Task: estimate the PBE+D3(BJ) result for a freestanding sheet of Sn2ZrS6 (space group C2/m, monoclinic) (1 layer).
Answer: ionization potential 6.61 eV

Task: estimate the PBE+D3(BJ) result for Se2S (space group C2, monoclinic).
Answer: V/N 23.5 Å3/atom